Simulation summary

At the LDA level, In₃GaAs₂Sb₂ (space group Fmm2) (-0.75% biaxial strain in the (001) plane) shows a ΔE vs. the undeformed cell of 0.804 meV atom⁻¹ and a mean in-plane stress (negative in compression) of -0.597 GPa.
According to AM05, Hf₄MnCu (space group P4/mmm) has a DOS within ~0.2 eV of E_F of 1.282 states/eV per atom, a spin polarisation near the Fermi level of -20.61 % and a largest atomic spin magnetic moment of 0.390 μ_B.
At the HSE06 level, CaMgHg₂Zn₃S₇ (space group Cm) (at 2 GPa) shows a calculated lowest direct bandgap of 2.482 eV.
According to TM, Sc₃In₃Sb₂Te₄ (space group P1̄) has a DOS within ~0.4 eV of E_F of 0.310 states/eV per atom.
At the PBEsol level, Sr₂Mo₂CP₂ (space group C2/m) shows a cell volume per atom of 19.5 Å³ per atom.
At the r²SCAN level, Ga3In3P2Sb4 (space group Cm) (-3% biaxial strain in the (001) plane) shows a ΔE vs. the undeformed cell of 20.11 meV atom⁻¹ and a mean in-plane stress (negative in compression) of -3.867 GPa.
According to SCAN+rVV10, FePt4Zn (space group P4/mmm) (-4.5% biaxial strain in the (001) plane) has a magnetization M of 0.60 μ_B/atom.
According to r²SCAN, Ge13SiC2 (space group Cm) (-3% uniaxial strain along [001]) has a longest center-to-vertex distance in the Si coordination polyhedron of 2.409 Å and an average strain perpendicular to the loading direction of 0.576 %.
According to r²SCAN, Ta₃W₁₃ (space group Amm2) (at 5 GPa) has a cell volume per atom of 16.0 Å³ per atom.
According to GW (G₀W₀@r2SCAN), beta-diantimony tetroxide (space group C2/c) has a calculated E_g of 3.96 eV. When SbO2 (phase not stated) is measured, the optical gap is 2.95 eV (UV spectroscopy).
At the PBEsol level, Mo₃Al₂ (space group P4/mbm) shows an optical reflectance for 589 nm light of 49.27 %, a refractive index at a wavelength of 589 nm of 4.067 and a refractive index at a wavelength of 193 nm of 1.565.
According to PBEsol, C₁₂Cl₈AuN₅O₃ (space group C2) (remark: doubtful: it includes the strain energy of another functional's geometry) has an E_f of 0.05 eV/atom.
At the LDA level, Li₃AgH₄Se₄ (space group P2) shows a conduction-band effective mass of 0.32 m_0.
According to PET-OMat-S (machine-learned potential), InZr₃C₂ (space group P6₃/mmc) has an E_f of -0.83 eV/atom.
According to r²SCAN, MnZn2Al6 (space group P-62c) has a DOS within ~0.4 eV of E_F of 0.402 states/eV per atom, a spin polarisation near the Fermi level of -1.87 % and a largest atomic spin magnetic moment of 3.094 μ_B.
According to PBEsol, LaAlSiO₅ (space group C2/c) has an E_f of -3.24 eV/atom.